Computed values

Calculations on an O vacancy with added N near the interface of amorphous Al2O3 on β-Ga2O3(-201) (0.7 Å into the amorphous Al2O3 from interface 2) with HISS (remark: one site in one model; shallow levels aren't counted; includes a wider rearrangement of the stack; a more oxidized form may be more stable) yield a stable defect charge with Fermi energy at the valence band top of β-Ga₂O₃ of 5 e and a stable charge with the Fermi level at the CBM of β-Ga₂O₃ of -1 e.